When AlB2-type YSi2 (10-11) on a SeO2 (100) substrate is calculated with r2SCAN+rVV10 with HSE06 band edges (remark: this method failed a lab check: a barrier's change between two metals on one substrate), the Ec − EF at the interface is 1.98 eV and the EF − Ev at the interface is 3.04 eV.

We ran r2SCAN+rVV10 with HSE06 band edges on Au (111) on a Ba3GeO (010) substrate (remark: this method failed a lab check: a barrier's change between two metals on one substrate) and found that its Ec − EF at the interface is 0.642 eV and its EF − Ev at the interface is -0.0616 eV.

We ran r2SCAN+rVV10 with HSE06 band edges on CoSi (100) on a CaB2O4 (101) substrate (remark: this method failed a lab check: a barrier's change between two metals on one substrate) and found that its Ec − EF at the interface is 2.55 eV and its EF − Ev at the interface is 4.67 eV.

We ran r2SCAN+rVV10 with HSE06 band edges on I4/mmm ZrAl3(101) on Pnma MoO3(100) (remark: this method failed a lab check: a barrier's change between two metals on one substrate) and found that its Ec − EF at the interface is 0.201 eV and its EF − Ev at the interface is 3.00 eV.

We ran r2SCAN+rVV10 with HSE06 band edges on NbSe2 (0001) on a CaNb2O6 (100) substrate (remark: this method failed a lab check: a barrier's change between two metals on one substrate) and found that its Ec − EF at the interface is 4.47 eV and its EF − Ev at the interface is 0.817 eV.

When SiGe (110) contacted by In is calculated with r2SCAN with HSE06 band edges, the Ec − EF at the interface is 0.881 eV and the EF − Ev at the interface is 0.153 eV.

We ran r2SCAN+rVV10 with HSE06 band edges on Ta5N6 (10-10) on a Rb2PtS2 (001) substrate (remark: this method failed a lab check: a barrier's change between two metals on one substrate) and found that its Ec − EF at the interface is 0.313 eV and its EF − Ev at the interface is 2.10 eV.

We ran r2SCAN+rVV10 with HSE06 band edges on the Mo (110)/LiNbO3 (11−20) (lithium niobate structure) interface and found that its Ec − EF at the interface is 0.944 eV.

We ran r2SCAN+rVV10 with HSE06 band edges on LaRu2 (100) on a MgTe (11-20) substrate (remark: this method failed a lab check: a barrier's change between two metals on one substrate) and found that its Ec − EF at the interface is 1.30 eV and its EF − Ev at the interface is 1.82 eV.

We ran r2SCAN+rVV10 with HSE06 band edges on Zn (0001) on a Rb2Se (111) substrate (remark: this method failed a lab check: a barrier's change between two metals on one substrate) and found that its Ec − EF at the interface is 0.602 eV and its EF − Ev at the interface is 2.03 eV.

We ran r2SCAN+rVV10 with HSE06 band edges on TiSb2 (112) on a ZnF2 (101) substrate (remark: this method failed a lab check: a barrier's change between two metals on one substrate) and found that its Ec − EF at the interface is 1.31 eV and its EF − Ev at the interface is 4.84 eV.

When Au (111) on a PbTi3O7 (001) substrate is calculated with r2SCAN+rVV10 with HSE06 band edges (remark: this method failed a lab check: a barrier's change between two metals on one substrate), the Ec − EF at the interface is 1.37 eV and the EF − Ev at the interface is 1.92 eV.

We ran r2SCAN with HSE06 band edges on Cd on AlGaAs2(110) (remark: this method failed a lab check: a barrier's change between two contacts on one III–V crystal; this method failed a lab check: a barrier's change between two nitrides or other such compounds on Si or Ge) and found that its Ec − EF at the interface is 1.22 eV and its EF − Ev at the interface is 0.517 eV.

We ran r2SCAN+rVV10 with HSE06 band edges on PtSi (101) on an InSe (0001) (P-6m2) substrate (remark: this method failed a lab check: a barrier's change between two metals on one substrate) and found that its Ec − EF at the interface is 0.134 eV and its EF − Ev at the interface is 0.967 eV.

We ran r2SCAN+rVV10 with HSE06 band edges on Cu3Au(111) on LiTaO3(10−10) (lithium niobate structure) and found that its Ec − EF at the interface is 1.62 eV.

We ran r2SCAN+rVV10 with HSE06 band edges on Pnnm Pd2B(101) on P3121 BaZnO2(0001) (remark: this method failed a lab check: a barrier's change between two metals on one substrate) and found that its Ec − EF at the interface is 1.95 eV and its EF − Ev at the interface is 2.03 eV.